Computed values

crystal	case	theory	remark	isotropic hyperfine parameter a(⁶⁹Ga) [MHz]	axial hyperfine coupling constant b of ⁶⁹Ga (with A∥ = a + 2b) [MHz]
wurtzite GaN	scandium-manganese pair (Sc_Ga–Mn_Ga), charge -1, spin 5/2, about Cs symmetry, nucleus: Ga with 4 N at 1.91 to 1.97 Å, 3.17 Å from the atom with the most spin	PBEsol on HSE06 geometries	the isotropic part lacks core polarization	10.9	0.65